Calculated properties

Crystal, System, Theory, Remark, ¹⁷O QCC (C_Q) [MHz], Quadrupole asymmetry parameter η
amorphous InGaZnO4 (cooled at 270 K/ps), "O atom (bonded to 3 In and 1 Zn; 3.07 Å from the defect) at an O vacancy (charge 0; the missing O was bonded to 2 In, 1 Ga and 1 Zn; nearest metals Ga at 1.6 Å, In at 1.9 Å, Zn at 2.0 Å, In at 2.3 Å and In at 3.6 Å)", DFT-r2SCAN, such values missed their lab check; a learned potential made the glass, 3.49, 0.53